Calculated properties

LDA run on magnesium and silicon co-doped AlN, hexagonal BN-like polymorph with planarity enforced, 25% and 25% of cation sites respectively, stress-free, one quasi-random Al24Mg12Si12N48 cell (remark: not checked against measurements) finished: energy relative to the wurtzite phase = 221.8 meV per formula unit
PBEsol run on layered hexagonal (held flat) GaN with Sc on 41.7% of the cation sites, stress-free, one quasi-random Ga28Sc20N48 cell (remark: not checked against measurements) finished: energy relative to the wurtzite phase = 119.0 meV per formula unit
r2SCAN run on Lu-substituted Al0.83Sc0.17N in the rocksalt structure (Lu cation-site fraction 12.5%), stress-free, one quasi-random Al34Sc8Lu6N48 cell (remark: the same calculation in r2SCAN+rVV10 missed its lab check) finished: energy relative to the wurtzite phase = 240.0 meV per formula unit
r2SCAN+rVV10 run on Sc-substituted AlN in the rocksalt structure (Sc cation-site fraction 45.8%), stress-free, one quasi-random Al26Sc22N48 cell (remark: this method missed its lab check) finished: energy relative to the wurtzite phase = 13.6 meV per formula unit
LDA run on sphalerite-type AlN with Mg and Hf occupying 25% and 25% of the cation sublattice, respectively, stress-free, one quasi-random Al24Mg12Hf12N48 cell (remark: not checked against measurements) finished: energy relative to the wurtzite phase = 91.7 meV per formula unit
LDA run on layered hexagonal (held flat) Al0.83Sc0.17N with In on 2.08% of the cation sites, stress-free, one quasi-random Al39Sc8InN48 cell (remark: not checked against measurements) finished: energy relative to the wurtzite phase = 113.9 meV per formula unit
HSE06 on r2SCAN+rVV10 geometries run on sphalerite-type ZnO with Li and Ga occupying 8.33% and 8.33% of the cation sublattice, respectively, stress-free, one quasi-random Zn40Li4Ga4O48 cell (remark: not checked against measurements) finished: energy relative to the wurtzite phase = 5.0 meV per formula unit
PBEsol run on La-substituted Al0.83Sc0.17N in the rocksalt structure (La cation-site fraction 8.33%), stress-free, one quasi-random Al36Sc8La4N48 cell (remark: the same calculation in r2SCAN+rVV10 missed its lab check) finished: energy relative to the wurtzite phase = 237.3 meV per formula unit
HSE06 on r2SCAN+rVV10 geometries run on layered hexagonal polymorph of ZnO (kept unbuckled) with magnesium on 25% of all metal sites (those of one basal plane filled before the adjacent plane is started), stress-free, Zn36Mg12O48 cell (remark: not checked against measurements) finished: energy relative to the wurtzite phase = 82.4 meV per formula unit
r2SCAN+rVV10 run on planar-constrained hexagonal h-GaN with 33.3% of the cations replaced by Nd, stress-free, one quasi-random Ga32Nd16N48 cell (remark: not checked against measurements) finished: energy relative to the wurtzite phase = 300.5 meV per formula unit
PBEsol run on zinc blende GaN with Mg on 6.25% of the cation sites and compensating vacancies on 2.08% of the N sites, stress-free, one quasi-random Ga45Mg3N47 cell (remark: not checked against measurements) finished: energy relative to the wurtzite phase = 11.7 meV per formula unit
LDA run on planar-constrained hexagonal h-AlN with 8.33% of the cations replaced by Nd, stress-free, one quasi-random Al44Nd4N48 cell (remark: not checked against measurements) finished: energy relative to the wurtzite phase = 216.3 meV per formula unit
LDA run on zinc blende Al0.67Sc0.33N with Mg on 2.08% of the cation sites and Ti on 2.08% of the cation sites, stress-free, one quasi-random Al30Sc16TiMgN48 cell (remark: not checked against measurements) finished: energy relative to the wurtzite phase = 113.0 meV per formula unit
r2SCAN+rVV10 run on calcium and hafnium co-doped GaN, hexagonal BN-like polymorph with planarity enforced, 25% and 25% of cation sites respectively, stress-free, one quasi-random Ga24Ca12Hf12N48 cell (remark: not checked against measurements) finished: energy relative to the wurtzite phase = 128.3 meV per formula unit
PBEsol run on calcium and tantalum co-doped GaN, hexagonal BN-like polymorph with planarity enforced, 8.33% and 4.17% of cation sites respectively, stress-free, one quasi-random Ga42Ca4Ta2N48 cell (remark: not checked against measurements) finished: energy relative to the wurtzite phase = 351.9 meV per formula unit
r2SCAN+rVV10 run on planar-constrained hexagonal h-Al0.67Sc0.33N with 12.5% of the cations replaced by B, stress-free, one quasi-random Al26Sc16B6N48 cell (remark: not checked against measurements) finished: energy relative to the wurtzite phase = 210.2 meV per formula unit
PBEsol run on zinc blende ZnO with Be on 33.3% of the cation sites, stress-free, one quasi-random Zn32Be16O48 cell (remark: not checked against measurements) finished: energy relative to the wurtzite phase = -1.3 meV per formula unit
HSE06 on r2SCAN+rVV10 geometries run on sphalerite-type GaN with Ca and Ta occupying 25% and 12.5% of the cation sublattice, respectively, stress-free, one quasi-random Ga30Ca12Ta6N48 cell (remark: not checked against measurements) finished: energy relative to the wurtzite phase = 49.1 meV per formula unit
r2SCAN run on layered hexagonal (held flat) Al0.67Sc0.33N with Ti on 4.17% of the cation sites and C on 4.17% of the anion sites, stress-free, one quasi-random Al30Sc16Ti2C2N46 cell (remark: not checked against measurements) finished: energy relative to the wurtzite phase = 78.5 meV per formula unit
PBEsol run on sphalerite-type AlN with Zn and Si occupying 25% and 25% of the cation sublattice, respectively, stress-free, one quasi-random Al24Zn12Si12N48 cell (remark: not checked against measurements) finished: energy relative to the wurtzite phase = 9.1 meV per formula unit
HSE06 on r2SCAN+rVV10 geometries run on B1-phase GaN with Zn occupying 33.3% and Ta occupying 16.7% of cation sites, stress-free, one quasi-random Ga24Zn16Ta8N48 cell (remark: the same calculation in r2SCAN+rVV10 missed its lab check) finished: energy relative to the wurtzite phase = 505.4 meV per formula unit
LDA run on lutetium-doped zinc blende Al0.67Sc0.33N, 16.7 at.% on the cation sublattice, stress-free, one quasi-random Al24Sc16Lu8N48 cell (remark: not checked against measurements) finished: energy relative to the wurtzite phase = 154.7 meV per formula unit
PBEsol run on B1-phase GaN with Mg occupying 4.17% and Ti occupying 4.17% of cation sites, stress-free, one quasi-random Ga44Mg2Ti2N48 cell (remark: the same calculation in r2SCAN+rVV10 missed its lab check) finished: energy relative to the wurtzite phase = 743.0 meV per formula unit
HSE06 on r2SCAN+rVV10 geometries run on layered hexagonal (held flat) Al0.75Sc0.25N with Ca on 6.25% of the cation sites and compensating vacancies on 2.08% of the N sites, stress-free, one quasi-random Al33Sc12Ca3N47 cell (remark: not checked against measurements) finished: energy relative to the wurtzite phase = 82.2 meV per formula unit
LDA run on yttrium-doped zinc blende Al0.83Sc0.17N, 8.33 at.% on the cation sublattice, stress-free, one quasi-random Al36Sc8Y4N48 cell (remark: not checked against measurements) finished: energy relative to the wurtzite phase = 88.2 meV per formula unit
PBEsol run on zinc blende AlN with Mg on 4.17% of the cation sites and Ti on 4.17% of the cation sites, stress-free, one quasi-random Al44Mg2Ti2N48 cell (remark: not checked against measurements) finished: energy relative to the wurtzite phase = 57.5 meV per formula unit
r2SCAN run on Al-substituted Ga0.75Sc0.25N in the rocksalt structure (Al cation-site fraction 50%), stress-free, one quasi-random Al24Sc12Ga12N48 cell (remark: the same calculation in r2SCAN+rVV10 missed its lab check) finished: energy relative to the wurtzite phase = 328.1 meV per formula unit
LDA run on planar-constrained hexagonal h-AlN with 16.7% of the cations replaced by Dy, stress-free, one quasi-random Al40Dy8N48 cell (remark: not checked against measurements) finished: energy relative to the wurtzite phase = 204.6 meV per formula unit
LDA run on vacancy-compensated Si-doped rocksalt GaN (Si on 12.5% and vacancies on 4.17% of all cation sites), stress-free, one quasi-random Ga40Si6N48 cell (remark: the same calculation in r2SCAN+rVV10 missed its lab check) finished: energy relative to the wurtzite phase = 749.5 meV per formula unit
HSE06 on r2SCAN+rVV10 geometries run on rock salt GaN with Nd on 4.17% of the cation sites, stress-free, one quasi-random Ga46Nd2N48 cell (remark: the same calculation in r2SCAN+rVV10 missed its lab check) finished: energy relative to the wurtzite phase = 910.5 meV per formula unit
r2SCAN run on layered hexagonal (held flat) Al0.67Sc0.33N with In on 8.33% of the cation sites, stress-free, one quasi-random Al28Sc16In4N48 cell (remark: not checked against measurements) finished: energy relative to the wurtzite phase = 108.9 meV per formula unit
r2SCAN run on sphalerite-type AlN with Ca and Ta occupying 8.33% and 4.17% of the cation sublattice, respectively, stress-free, one quasi-random Al42Ca4Ta2N48 cell (remark: not checked against measurements) finished: energy relative to the wurtzite phase = 105.2 meV per formula unit